Calculations on FrAcSe2 in No. 166 with r2SCAN+rVV10 shifted to the HSE06 gap yield a direct absorption onset at α = 1 μm⁻¹ of 3.34 eV, a calculated offset of the absorption onset above the band gap of 0.16 eV, a direct absorption onset at α = 10 μm⁻¹ of 3.58 eV, an α_dir(589 nm) of 0.00 per μm and a theoretical maximum power conversion efficiency of a 0.5 μm thick solar cell from direct absorption of 1.9 %.